crystal	case	theory	remark	Zn 2p core-level shift (CLS) from the mean Zn binding energy in the pristine film [eV]
low-density a-InGaZnO4 model with ρ = 5.24 g·cm⁻³	Zn atom (neighbours O at 1.94, 2.06 and 2.17 Å; H at 1.61 Å; nearest metal Zn at 2.89 Å; 1.61 Å from the defect) at an O vacancy holding two H (charge 0; as two H on metals; the missing O was bonded to 2 Ga and 2 Zn; nearest metals Ga at 1.8 Å, Zn at 2.1 Å, Ga at 2.7 Å, Zn at 2.7 Å and Zn at 3.6 Å)	HSE06 ΔSCF on r2SCAN geometries	not checked against measurements; a learned potential made the glass; includes a lasting rearrangement of the glass	-0.38